Calculated properties

When monoclinic Ag₂P₂O₇ (C2/m) (+3.38% shear strain between [001] and [010]) is calculated with HISS, the calculated band gap is 0.6 eV.